DFT results

Formula & Case & Method & Remark & log10 of the net rate per site in s⁻¹ at 150 °C, ignoring competing reactions & log10 of the net rate per site in s⁻¹ at 250 °C, ignoring competing reactions & log10 of the net rate per site in s⁻¹ at 350 °C, ignoring competing reactions \\
\hline
bare Cu(111) & reaction [C5H7O2]* + Ru(tmm)(CO)3 → [C5H7O2]Ru(tmm)(CO)2* + CO (Ru(tmm)(CO)3 = tricarbonyl(trimethylenemethane)ruthenium) at a full inhibitor layer of acetylacetone (enol) (bound by Hacac → C5H7O2* + ½ H2; 2.7 per nm²), 1.48 nm² cell, gas at 10 Pa & transition-state theory on rev-vdW-DF2//r2SCAN+rVV10 & not checked against measurements; from a constrained structure, not a true saddle; the final products' energy is unknown; with estimated vibrations & -22.1 & -18.1 & -15.3 \\
a-HfO$_{2}$ with a surface OH coverage of 6.7 per nm² & reaction [C4H9S]* + ZrCl4 → Cl* + [C4H9S]ZrCl3 at a full inhibitor layer of butanethiol (bound by BuSH + OH* → C4H9S* + H2O; 3.3 per nm²), 1.19 nm² cell, gas at 10 Pa & transition-state theory on rev-vdW-DF2//r2SCAN+rVV10 & not checked against measurements; in the adsorbed product the ligand only bridges to the surface; no saddle was found; one patch of a glass that a learned potential made; the products lie above the transition state; with estimated vibrations & 1.9 & 3.2 & 3.6 \\